r²SCAN-D4//rev-vdW-DF2 run on solid Hf2(C6H15NSi)2(NMe2)4 (C6H15NSi has SMILES CC[Si]([N-2])(CC)CC), molecular solid in P21/c, primitive cell of 2 formula units, assumed to pack like the corresponding titanium compound (remark: the same calculation in rev-vdW-DF2 missed its lab check on differences between like compounds; melting and decomposition are ignored; this method overstates metal-organics' vapor pressures, on average over tenfold) finished: common logarithm of the equilibrium vapor pressure in Pa at 25 °C = -3.0, common logarithm of the equilibrium vapor pressure in Pa at 125 °C = 2.9, common logarithm of the equilibrium vapor pressure in Pa at 175 °C = 4.8, common logarithm of the equilibrium vapor pressure in Pa at 225 °C = 6.3, sublimation point at 1 Torr = 382 K
rev-vdW-DF2 run on reaction HfH(NH2)CpCl2* → HfH(NH2)CpCl* + Cl* on Hf/N-terminated HfN(100) finished: length of the breaking Hf-Cl bond in the transition state = 3.30 Å, magnitude of the TS imaginary frequency with the slab atoms held fixed = 65 cm⁻¹, q_Bader(ads) at the TS = -1.11 e, ZPE difference between transition state and initial state = -0.01 eV
transition-state theory with Eckart tunneling on PBE0-D3(BJ)//ωB97X-D3(BJ) run on vapor-phase silylation Rh(acac)(1,5-cod) + SiHCl3 → Rh(SiCl3)(1,5-cod) + Hacac, Hacac: acetylacetone (enol), acac: acetylacetonate, cod: 1,5-cyclooctadiene (remark: not checked against measurements) finished: log10 k_HPL at 100 °C (k in cm³/molecule/s) = -23.1, log10 k_HPL at 200 °C (k in cm³/molecule/s) = -21.3, log10 k_HPL at 300 °C (k in cm³/molecule/s) = -20.2, log10 k_HPL at 400 °C (k in cm³/molecule/s) = -19.3
r2SCAN meta-GGA run on NbB2 in P6/mmm, Ag migration by the vacancy mechanism, on Nb's site, paired with a vacancy of Nb (remark: this method missed its lab check; the ideal crystal is unstable in this method; an upper bound) finished: diffusion activation energy at constant vacancy concentration = 5.35 eV
collision-limit rate theory on PW6B95-D3(BJ)//ωB97X-D3(BJ) run on homogeneous gas-phase protolytic reaction between AlH2F and H2 producing AlH3 and HF (remark: the same calculation in ωB97M-V missed its lab check on rates; no saddle was found, and the real rate may be far lower) finished: common logarithm of an upper bound on the second-order rate coefficient in cm³ molecule⁻¹ s⁻¹ at 100 °C in the infinite-pressure limit = -33.6, common logarithm of an upper bound on the second-order rate coefficient in cm³ molecule⁻¹ s⁻¹ at 200 °C in the infinite-pressure limit = -28.3, common logarithm of an upper bound on the second-order rate coefficient in cm³ molecule⁻¹ s⁻¹ at 300 °C in the infinite-pressure limit = -24.9, common logarithm of an upper bound on the second-order rate coefficient in cm³ molecule⁻¹ s⁻¹ at 400 °C in the infinite-pressure limit = -22.5
PBEsol on HSE06 geometries run on monoclinic HfO2, Sc substitutional on Hf (ScHf), charge +1, spin 1, about C1 symmetry, nucleus: O with 2 Hf at 2.04 to 2.07 Å and 1 Sc at 2.16 Å, 2.56 Å from the atom with the most spin (remark: a lower, rearranged state exists) finished: isotropic ¹⁷O HFCC = -6.06 MHz, electron–nuclear dipolar coupling constant T for ¹⁷O (A∥ = A_iso + 2T) = -12.0 MHz, ¹⁷O CQ = -2.70 MHz, spin density integrated over the atom's Voronoi cell = 0.160 electrons
r2SCAN meta-GGA run on diffusion of the Si vacancy along the coincidence interface of Si-terminated NiSi2(111) with O-terminated α-quartz SiO2(0001), periodic interface cell with 7:4 surface cells, 19.1° between the lattices, SiO2 strain 2.4% × 2.4% (remark: this method missed its lab check; an idealized interface) finished: defect segregation energy, E_seg, from the NiSi2 bulk to the boundary (negative for attraction) = 0.51 eV
rev-vdW-DF2 run on reaction Ru(EtCp)(dmpd)* + H* → Ru(dmpd)* + EtCpH* on Ru(10-11), EtCpH: 1-ethylcyclopentadiene, dmpd: 2,4-dimethylpentadienyl (remark: this method puts whole depositions too far uphill) finished: reaction energy for separately adsorbed reactants and products = -2.81 eV
HSE06 hybrid DFT run on monoclinic Ga2O3, Cd substitutional on Ga (CdGa), charge 0, spin 1/2, on the Ga site with 6 O at a mean 2.00 Å, about C1 symmetry, nucleus: O with 2 Ga at 1.81 to 1.90 Å and 1 Cd at 2.17 Å, 3.42 Å from the atom with the most spin finished: atomic p spin population ρp (PAW sphere) = 0.048 electrons
r2SCAN meta-GGA run on indium gallium oxide (amorphous, 3 In per 1 Ga), Ga atom (neighbours O at 1.93, 1.95, 1.96, 1.99, 2.03 and 2.16 Å; nearest metal Ga at 2.90 Å), no defects, quench #8 (remark: not checked against measurements; a learned potential made the glass) finished: initial-state contribution to the Ga 1s binding energy shift from the average over Ga atoms in the defect-free film = -0.15 eV
HSE06 ΔSCF on r²SCAN+rVV10 geometries run on bare Ge(100), with buckled dimers (p(2×2)), C atom (bonded to H and 2 C; one of 2 alike) of intact adsorbed MgCp2, coverage 0.78 per nm² (remark: not checked against measurements; partly dissociated, with a bond stretched by over 18%; less sure, as electrons probably drifted into a level that the hole pulls down) finished: C 1s CLS (zero at C attached to H, 2 C and Mg in gas-phase Mg(Cp)2) = -1.06 eV
RPBE//rev-vdW-DF2 run on formation of Al(CH3)2* and CH3* from Al(CH3)3* on the Al-terminated (110) face of Al3Ta precoated with aluminum at 17.2 at./nm², periodic surface cell of 1.4 square nanometres (remark: this method puts whole depositions too far uphill; the surface itself rearranges) finished: reaction energy for separately adsorbed reactants and products = -0.05 eV
r²SCAN+rVV10 run on a-Si3N4 slab carrying 4.3 F and 4.3 NH per nm² of surface, etch step (*N)2(*NH)SiF + HF(g) + NH3(g) → (*N)(*NH)SiF2 + *NH + NH3(g) (HF breaking the Si-N back bond (to *N), with NH3 as the proton's relay), at the Si atom initially bonded to one F (1.59 Å) and three N (1.69, 1.80, 1.84 Å), 1.84 Å bond cleaved, 1.16 nm² surface cell (remark: one patch of a glass that a learned potential made; one site of one small amorphous model; the surface is metastable, as it has a lower form) finished: zero-point vibrational energy (ZPVE) correction to the barrier height from the adsorbed state = 0.00 eV, ZPE correction to the transition-state energy relative to the separated reactants = 0.17 eV, zero-point energy correction to the co-adsorption energy of the two reactant molecules = 0.17 eV
HSE06 ΔSCF on r²SCAN+rVV10 geometries run on α-cristobalite-type SiO2(101) with a surface fluorine concentration of 4.9 × 10¹⁸ atoms m⁻², N atom (bonded to 2 C and Si) of intact adsorbed SiMe2(NMe2)2, at a coverage of 0.61/nm² (remark: not checked against measurements) finished: N 1s binding energy shift relative to N bonded to 2 C and one Si in gas-phase SiMe2(NMe2)2 = 1.24 eV
r²SCAN ΔSCF on HSE06 geometries run on SiO2/Si(001) under 1.5% biaxial compressive strain, O atom (bonded to 1 H at 1.05 Å and 2 Si at 1.72 Å; bonded to the added H; 4.2 Å into the amorphous SiO2 from the interface) at interstitial H (charge +1; 4.8 Å into the amorphous SiO2 from the interface) in a stack (remark: atoms' shifts narrowly missed their lab check; one small model of the interface) finished: O 1s binding energy shift relative to the average inside the defect-free amorphous SiO2 = 2.80 eV
HSE06 hybrid DFT run on O-vacancy complex with 2 N in place of 2 neighboring O, near the interface between amorphous SiO2 and the amorphous InGaZnO4 beneath it, 0.7 Å into the a-InGaZnO4 from interface 2 (remark: one site in one model; its depth differs with its charge) finished: total spin magnetisation in charge state +1 = 1 μB, Hirshfeld spin on the main spin-bearing atom, N, q = +1 = 0.79 μB